First-principles data

crystal  system  functional  remark  clamped-ion permittivity ε∞,a  ε∞ along b  high-frequency dielectric constant along c
rutile TiO2 with 4 interstitial H and 1 Ti vacancy in 16 formula units  lowest-energy arrangement identified, zero stress, space group P1, ideal rutile cell setting with a ≤ b  DFT-PBEsol  the same calculation in PBEsol on the r2SCAN+rVV10 structure missed its lab check; the rutile cell can't hold a distortion that may lower it  6.75  6.74  7.87
rock-salt MgO with 12 Be for Mg in 16 formula units  lowest arrangement found, stress-free, space group C2/m, pseudocubic axes a ≤ b ≤ c  DFT-PBEsol  the same calculation in PBEsol on the r2SCAN+rVV10 structure missed its lab check; the rock-salt cell is probably only metastable; the structure is a saddle, not a minimum  3.49  3.49  3.52
(111) superlattice composed of the perovskites BaTiO3 and BaSnO3  (m, n) = (3, 1) cation planes, stress σ = 0, SG R-3m, pc axes a ≤ b ≤ c  DFT (LDA)  the same calculation in PBEsol on the r2SCAN+rVV10 structure missed its lab check  5.92  5.92  5.92
anatase TiO2 with 1 Sc for Ti and 1 interstitial Li in 16 formula units  lowest arrangement found, stress-free, space group Pmm2, the ideal anatase cell's axes a ≤ b  DFT-PBEsol  the same calculation in PBEsol on the r2SCAN+rVV10 structure missed its lab check  6.63  6.57  6.05